Calculated properties

Q: What does r2SCAN+rVV10 with HSE06 band edges give for Fm-3m Ir(100) on P-43n Ag3PO4(100) (remark: this method failed a lab check: a barrier's change between two metals on one substrate)?
A: The electron barrier is 0.227 eV and the hole barrier is 1.54 eV.

Q: What does r2SCAN+rVV10 with HSE06 band edges give for ZrSe$_2$ monolayer on a TiS$_2$ electrode (remark: this method failed a lab check: a barrier's change between two contacts, against spectra)?
A: The electron barrier is 0.903 eV and the hole barrier is 0.139 eV.

Q: What does r2SCAN+rVV10 with HSE06 band edges give for I4/mmm In(001) on Cmc21 Ag2GeS3(110) (remark: this method failed a lab check: a barrier's change between two metals on one substrate)?
A: The electron barrier is 0.501 eV and the hole barrier is 1.12 eV.

Q: What does r2SCAN+rVV10 with HSE06 band edges give for Sb$_2$Te$_3$ monolayer on a Cd (0001) electrode (remark: this method failed a lab check: a barrier's change between two contacts, against spectra)?
A: The electron barrier is -0.308 eV and the hole barrier is 1.04 eV.

Task: estimate the r2SCAN with hybrid band edges result for the a-Tb$_2$O$_3$/4H-SiC interface (remark: a learned potential made the glass; this method failed a lab check: barrier for electrons; 4f levels left out).
Answer: electron barrier -0.404 eV

Task: estimate the r2SCAN+rVV10 with HSE06 band edges result for the trigonal Sb$_2$Te (0001)/orthorhombic AlGaN$_2$ (100) [wurtzite (11-20)] interface (remark: this method failed a lab check: a barrier's change between two metals on one substrate).
Answer: electron barrier 2.23 eV and hole barrier 2.16 eV

Task: estimate the r2SCAN+rVV10 with HSE06 band edges result for the rhombohedral Sb (0001)/cubic InAs (111)A interface (remark: this method failed a lab check: a barrier's change between two metals on one substrate).
Answer: electron barrier 0.0667 eV and hole barrier 0.224 eV

Q: What does r2SCAN with hybrid band edges give for the a-La$_{0.8}$Si$_{0.2}$O$_{1.6}$/GaN interface (remark: a learned potential made the glass; this method failed a lab check: barrier for electrons)?
A: The electron barrier is 2.27 eV.